Formula  Case  Theory  Remark  Result
gas-phase reaction SiH3(NMe2) → SiH3 + NMe2  -  ωB97M(2)//PBE0-D3(BJ)  not checked against measurements  BDE at 298 K 380.8 kJ/mol
reaction PO2(OH)(g) + e⁻ → PO(OH)(g) + O⁻(g)  -  ωB97M-V//ωB97X-D3(BJ)  not checked against measurements  thermochemical onset at 0 K 3.38 eV
gas-phase reaction of WCl6 with CH3CH(CH3)OH to form W(CH3CH(CH3)O)Cl5 by proton transfer and HCl elimination  -  r2SCAN-D4//ωB97X-D3(BJ) (ωB97X-V for some structures)  the same calculation in ωB97M-V missed its lab check on activation energies  enthalpic barrier at 298 K from infinitely separated reactants along the singlet reaction path 53.8 kJ/mol
Be + Se system (two neutral atoms in free space)  b = 0 trajectory on the lowest electronic state found, as a function of relative translational energy  scalar-relativistic MP2  not checked against measurements  internuclear separation at closest approach for E = 1000 eV 0.3188 Å; internuclear separation at closest approach for E = 3000 eV 0.1902 Å